Simulation summary

crystal; system; method; remark; result
aminated monoclinic HfO2(001), with 3.8 bridging NH2 and 3.8 bridging OH per nm², after adsorbing 3.8 HCl per nm²; reaction HCl(g) → HCl(surface, split or whole), 1.05 nm² cell; r2SCAN+rVV10; "not checked against measurements; a rebuilt layer, which a real surface needn't reach; the starting surface has a lower form"; "ΔEr averaged over coverage from 0 to this value -1.88 eV; mean energy change of the reaction on going from 1.9 nm⁻² to this coverage -1.80 eV"
F/Al(111) with 1.2 F atoms nm⁻² adsorbed on the originally clean surface; reaction F(g) → F(surface), A = 0.83 nm² per surface cell; r2SCAN+rVV10; this method missed its lab check; ΔEr averaged over coverage from 0 to this value -5.06 eV
F/Cu(111) with 6.1 F atoms nm⁻² adsorbed on the originally clean surface; reaction HF(g) → F(surface) + 1/2 H2(g), A = 0.66 nm² per surface cell; r2SCAN+rVV10; this method missed its lab check; ΔEr averaged over coverage from 0 to this value -0.37 eV
clean (10-10) surface of AlN following HCl adsorption to a coverage of 3.2 molecules/nm²; reaction HCl(g) → HCl(surface, split or whole), A = 0.93 nm² per surface cell; (RPA+rSE)@PBEsol//r2SCAN+rVV10; not checked against measurements; ΔEr averaged over coverage from 0 to this value -3.35 eV
Si(111) terminated with 1 ML H (one per top Si atom) and loaded with 1.7 HCl/nm²; reaction HCl(g) → HCl(surface, split or whole), A = 1.15 nm² per surface cell; r2SCAN+rVV10; "this method missed its lab check on metals; a rebuilt layer, which a real surface needn't reach"; "ΔEr averaged over coverage from 0 to this value -0.36 eV; mean energy change of the reaction on going from 0.9 nm⁻² to this coverage -0.42 eV"
Si₀.₅Ge₀.₅(100)-(2×1) surface with one H on each dimer atom, after F has replaced 6.5 H per nm²; reaction H(surface) + 1/2 F2(g) → F(surface) + 1/2 H2(g), A = 1.23 nm² per surface cell; RPBE//r2SCAN+rVV10; "r2SCAN+rVV10 missed its lab check on metals; a rebuilt layer, which a real surface needn't reach; one random arrangement of the alloy"; ΔEr averaged over coverage from 0 to this value -3.37 eV
β-Si₃N₄(0001) (6.0 OH/nm², 6.0 NH/nm²) after Cl substitution of 6.0 OH/nm²; reaction OH(surface) + 1/2 Cl2(g) → Cl(surface) + 1/2 O2(g) + 1/2 H2(g), A = 1.50 nm² per surface cell; rev-vdW-DF2//r2SCAN+rVV10; "not checked against measurements; the starting surface has a lower form"; ΔEr averaged over coverage from 0 to this value 1.79 eV
initially bare (110) surface of rutile TiO₂ after exchanging 7.8 oxygen atoms per square nanometer for 2 chlorine atoms apiece; reaction O(surface) + Cl2(g) → 2 Cl(surface) + 1/2 O2(g), A = 1.15 nm² per surface cell; RPBE//r2SCAN+rVV10; "not checked against measurements; a rebuilt layer, which a real surface needn't reach; sensitive to the slab's thickness"; ΔEr averaged over coverage from 0 to this value 0.80 eV
initially bare CoSi2(111), ending in a Si-Co-Si trilayer, after adsorbing 16.4 F per nm²; reaction HF(g) → F(surface) + 1/2 H2(g), A = 1.10 nm² per surface cell; RPBE//r2SCAN+rVV10; "not checked against measurements; a rebuilt layer, which a real surface needn't reach; r2SCAN+rVV10's magnetism here may be an artefact"; ΔEr averaged over coverage from 0 to this value -0.93 eV